Computed values

formula & space group & case & method & result \\
\hline
tetragonal lanthanum nitride La$_{2}$N & I4$_{1}$/amd & - & GGA-PBEsol & net magnetization 0.00 μB per atom \\
tetragonal magnesium palladium silicide Mg$_{2}$PdSi$_{2}$ & I4$_{1}$/amd & - & PBEsol with the coupling to phonons & electronic heat capacity coefficient γ$_{el}$ 4.12 mJ/(mol K²) \\
tetragonal Ir-Be compound IrBe$_{2}$ & P4/nmm & - & GGA-PBEsol & formation energy -0.38 eV atom⁻¹ \\
rhombohedral Lu-Rh-Pt compound Lu$_{2}$Rh$_{3}$Pt & R$\bar{3}$m & wavelength: 633, thickness: 10 & GGA-PBEsol & minimum plasma energy over polarizations 3.78 eV; R(633 nm) 62 %; LSPR quality factor −ε′/ε″ (λ = 633 nm) 0.15; color coordinate L* 83; red–green coordinate a* 0.00; colour coordinate b* 2 \\
tetragonal rubidium nickel bromide Rb$_{2}$NiBr$_{6}$ & I4/mmm & - & r²SCAN+rVV10 & volume per atom 29.2 Å³/atom \\
rhombohedral CdCN$_{2}$ (cadmium cyanamide) & R$\bar{3}$m & - & rev-vdW-DF2 & net magnetization 0.00 μB per atom \\
monoclinic RbGeClF$_{3}$ & Cm & - & r²SCAN & formation energy -2.45 eV atom⁻¹ \\
hexagonal Ba$_{3}$Co(CN)$_{3}$ & P6$_{3}$/m & - & r²SCAN & formation energy -0.73 eV atom⁻¹ \\